Calculated properties

When K3Cu3Nb2Se8 [C2/c] is calculated with r²SCAN+rVV10, the shear modulus is 11 GPa and the Young's modulus is 28 GPa. When BaTa2V2O11 [R-3m, no. 166] is calculated with r²SCAN, the shear modulus is 44 GPa and the Young's modulus is 114 GPa. We ran r²SCAN+rVV10 on MgHg2Te3 [Cc, no. 9] and found that its shear modulus is 13 GPa and its Young's modulus is 35 GPa. When spinel MgIn2O4 [Fd-3m] is calculated with r²SCAN+rVV10, the shear modulus is 65 GPa and the Young's modulus is 170 GPa. When Cu7Ge3 [C2/m, no. 12] is calculated with r²SCAN, the shear modulus is 35 GPa and the Young's modulus is 97 GPa. We ran r²SCAN on inverse Heusler Fe2CoAl and found that its shear modulus is 62 GPa and its Young's modulus is 165 GPa. When Li2HfP2 [P-3m1, no. 164] is calculated with r²SCAN+rVV10, the shear modulus is 57 GPa and the Young's modulus is 135 GPa. We ran r²SCAN on Sc5Ru [C2/m, no. 12] and found that its shear modulus is 39 GPa and its Young's modulus is 97 GPa. We ran r²SCAN on Sc2O [P-3m1, no. 164] and found that its shear modulus is 75 GPa and its Young's modulus is 184 GPa. When RbY(TeO3)2 [Pnma, no. 62] is calculated with r²SCAN, the shear modulus is 21 GPa and the Young's modulus is 50 GPa. When LuCo3Be2 [P6/mmm] is calculated with r²SCAN, the shear modulus is 70 GPa and the Young's modulus is 181 GPa. We ran r²SCAN on YIr2P [I4_1/amd, no. 141] and found that its shear modulus is 79 GPa and its Young's modulus is 208 GPa.